{"formula": "the reaction SiCl3* → SiCl2* + Cl* on Si-terminated tetragonal MoSi2(112)", "xc": "harmonic transition-state theory on RPBE//rev-vdW-DF2", "log10 k_fwd (s⁻¹) at 200 °C": 6.0, "log10 k_fwd (s⁻¹) at 300 °C": 7.1, "log10 k_fwd (s⁻¹) at 400 °C": 7.9, "lg(k_rev/s⁻¹) at 300 °C, site-normalised, unit coverages": 5.9}
{"formula": "the reaction AlH3I* + TiI3* → TiHI3* + AlH2I* on Al-terminated γ-TiAl(110)", "xc": "harmonic transition-state theory on optB88-vdW//rev-vdW-DF2", "remark": "the same calculation in rev-vdW-DF2 missed its lab check on barriers; a bond is so stretched that an adsorbate may be little more than its pieces; the saddle is only one stage's, and another may be higher; DFT didn't follow the whole path", "200 °C forward rate constant per site at unit coverages, log10(k/s⁻¹)": 10.7, "300 °C forward rate constant per site at unit coverages, log10(k/s⁻¹)": 11.1, "400 °C forward rate constant per site at unit coverages, log10(k/s⁻¹)": 11.4, "lg(k_rev/s⁻¹) at 300 °C, site-normalised, unit coverages": 10.0}
{"formula": "surface reaction CHCH(O)CHC_ads → CCHCH(C)O_ads + H_ads on single-crystal Ru(0001)", "xc": "harmonic transition-state theory on RPBE//rev-vdW-DF2", "log10 k_fwd (s⁻¹) at 200 °C": 10.7, "log10 k_fwd (s⁻¹) at 300 °C": 11.2, "log10 k_fwd (s⁻¹) at 400 °C": 11.6, "lg(k_rev/s⁻¹) at 300 °C, site-normalised, unit coverages": 8.7}
{"formula": "the reaction Ir(CH2CHCH2)* + O* → Ir(CH2CCH2)* + OH* on Ir(211)", "xc": "harmonic transition-state theory on rev-vdW-DF2", "remark": "this method missed its lab check on barriers", "200 °C forward rate constant per site at unit coverages, log10(k/s⁻¹)": -3.7, "300 °C forward rate constant per site at unit coverages, log10(k/s⁻¹)": -0.9, "400 °C forward rate constant per site at unit coverages, log10(k/s⁻¹)": 1.2, "lg(k_rev/s⁻¹) at 300 °C, site-normalised, unit coverages": -0.3}
{"formula": "the reaction Si2Cl6* → 2 SiCl3* on Si-terminated TaSi2(10-12)", "xc": "harmonic transition-state theory on optB88-vdW//rev-vdW-DF2", "remark": "the same calculation in rev-vdW-DF2 missed its lab check on barriers; a lower path, on which other bonds change too, may exist; DFT didn't follow the whole path", "log10 k_fwd (s⁻¹) at 200 °C": 5.7, "log10 k_fwd (s⁻¹) at 300 °C": 6.9, "log10 k_fwd (s⁻¹) at 400 °C": 7.8, "lg(k_rev/s⁻¹) at 300 °C, site-normalised, unit coverages": -3.8, "log10 of the reaction probability per incident gas molecule at 300 °C": -4.7}
{"formula": "splitting of adsorbed O2 into 2 adsorbed oxygen atoms on the rhodium (111) surface carrying 2.0 CH2CHCH2 species per square nanometer", "case": "A = 1.01 nm²", "xc": "harmonic transition-state theory on r²SCAN+rVV10//rev-vdW-DF2", "remark": "the same calculation in rev-vdW-DF2 missed its lab check on clean surfaces' barriers; the slab's lower magnetic state isn't used", "log10 k_fwd (s⁻¹) at 200 °C": 11.8, "log10 k_fwd (s⁻¹) at 300 °C": 12.0, "log10 k_fwd (s⁻¹) at 400 °C": 12.2, "lg(k_rev/s⁻¹) at 300 °C, site-normalised, unit coverages": -12.8}
{"formula": "reaction SiOCH(CH3)2* → CH3CH(CH3)O* + Si* on Si-terminated C49-TiSi2(021) (axes a < c < b)", "xc": "harmonic transition-state theory on optB88-vdW//rev-vdW-DF2", "remark": "the same calculation in rev-vdW-DF2 missed its lab check on barriers", "log10 k_fwd (s⁻¹) at 200 °C": 2.9, "log10 k_fwd (s⁻¹) at 300 °C": 4.6, "log10 k_fwd (s⁻¹) at 400 °C": 5.8, "lg(k_rev/s⁻¹) at 300 °C, site-normalised, unit coverages": 1.9}
{"formula": "reaction ZrI4* + SiCl3* → ZrI3* + SiCl3I* on Si-terminated ZrSi2(021) (axes c < a < b)", "xc": "harmonic transition-state theory on RPBE//rev-vdW-DF2", "remark": "close to its periodic image, so may depend on the cell's size", "200 °C forward rate constant per site at unit coverages, log10(k/s⁻¹)": -3.7, "300 °C forward rate constant per site at unit coverages, log10(k/s⁻¹)": -1.2, "400 °C forward rate constant per site at unit coverages, log10(k/s⁻¹)": 0.7}
{"formula": "MoO(NH)Cl4* rearrangement to MoO(HCl)NCl3* over Mo/N-terminated β-Mo2N(001)", "xc": "harmonic transition-state theory on rev-vdW-DF2", "remark": "this method missed its lab check on barriers; the barrier may be too low, as DFT didn't follow the whole path", "log10 k_fwd (s⁻¹) at 200 °C": -1.0, "log10 k_fwd (s⁻¹) at 300 °C": 1.5, "log10 k_fwd (s⁻¹) at 400 °C": 3.3, "log10 kb(300 °C) in s⁻¹, backward reaction": 1.2}
{"formula": "reaction Si(CH3)(N(CH3)2)* → N(CH3)2* + SiCH3* on Mo(110)", "xc": "harmonic transition-state theory on RPBE//rev-vdW-DF2", "log10 k_fwd (s⁻¹) at 200 °C": 10.7, "log10 k_fwd (s⁻¹) at 300 °C": 11.1, "log10 k_fwd (s⁻¹) at 400 °C": 11.4, "lg(k_rev/s⁻¹) at 300 °C, site-normalised, unit coverages": 5.2}
{"formula": "CH2NCH* dissociation into CH2N* and CH* on the Al-terminated θ-CuAl2(001) surface", "xc": "harmonic transition-state theory on r²SCAN+rVV10//rev-vdW-DF2", "remark": "the same calculation in rev-vdW-DF2 missed its lab check on barriers", "log10 k_fwd (s⁻¹) at 200 °C": -0.8, "log10 k_fwd (s⁻¹) at 300 °C": 1.6, "log10 k_fwd (s⁻¹) at 400 °C": 3.2, "lg(k_rev/s⁻¹) at 300 °C, site-normalised, unit coverages": -6.3}
{"formula": "OSiO* ⟶ SiO* + O* at the Si-terminated (011) facet of RhSi (MnP structure type, lattice constants b < a < c)", "xc": "harmonic transition-state theory on r²SCAN+rVV10//rev-vdW-DF2", "remark": "the same calculation in rev-vdW-DF2 missed its lab check on barriers", "log10 k_fwd (s⁻¹) at 200 °C": -3.1, "log10 k_fwd (s⁻¹) at 300 °C": -0.2, "log10 k_fwd (s⁻¹) at 400 °C": 1.8, "lg(k_rev/s⁻¹) at 300 °C, site-normalised, unit coverages": 11.9}
{"formula": "reaction Al(N(CH3)2)(EtCp)* → Al(EtCp)* + N(CH3)2* on Al-terminated RuAl(100)", "xc": "harmonic transition-state theory on rev-vdW-DF2", "remark": "this method missed its lab check on barriers", "log10 k_fwd (s⁻¹) at 200 °C": 3.8, "log10 k_fwd (s⁻¹) at 300 °C": 5.6, "log10 k_fwd (s⁻¹) at 400 °C": 6.8, "lg(k_rev/s⁻¹) at 300 °C, site-normalised, unit coverages": 13.1}
{"formula": "CH3F* → CH3* + F* on N/Ti-terminated TiN(100)", "xc": "harmonic transition-state theory on r²SCAN+rVV10//rev-vdW-DF2", "remark": "the same calculation in rev-vdW-DF2 missed its lab check on barriers", "log10 k_fwd (s⁻¹) at 200 °C": 7.3, "log10 k_fwd (s⁻¹) at 300 °C": 8.3, "log10 k_fwd (s⁻¹) at 400 °C": 9.0, "lg(k_rev/s⁻¹) at 300 °C, site-normalised, unit coverages": -10.7, "log10 of the reaction probability per incident gas molecule at 300 °C": -2.7}
{"formula": "the reaction SiH2N(C(CH3)(NCH3))(CH3)* → SiHN(C(CH3)(NCH3))(CH3)* + H* on Co/Si-terminated CoSi(100)", "xc": "harmonic transition-state theory on optB88-vdW//rev-vdW-DF2", "remark": "the same calculation in rev-vdW-DF2 missed its lab check on barriers", "log10 k_fwd (s⁻¹) at 200 °C": 8.3, "log10 k_fwd (s⁻¹) at 300 °C": 9.2, "log10 k_fwd (s⁻¹) at 400 °C": 9.9, "lg(k_rev/s⁻¹) at 300 °C, site-normalised, unit coverages": 13.1}
{"formula": "loss of one F atom from adsorbed SiF3N(CH3)2 to the surface, forming SiF2N(CH3)2* and F*, on Si-terminated NiSi2(111)", "xc": "harmonic transition-state theory on r²SCAN+rVV10//rev-vdW-DF2", "remark": "the same calculation in rev-vdW-DF2 missed its lab check on barriers; DFT didn't follow the whole path", "log10 k_fwd (s⁻¹) at 200 °C": 5.4, "log10 k_fwd (s⁻¹) at 300 °C": 6.3, "log10 k_fwd (s⁻¹) at 400 °C": 7.0, "lg(k_rev/s⁻¹) at 300 °C, site-normalised, unit coverages": 2.9, "log10 of the reaction probability per incident gas molecule at 300 °C": -6.2}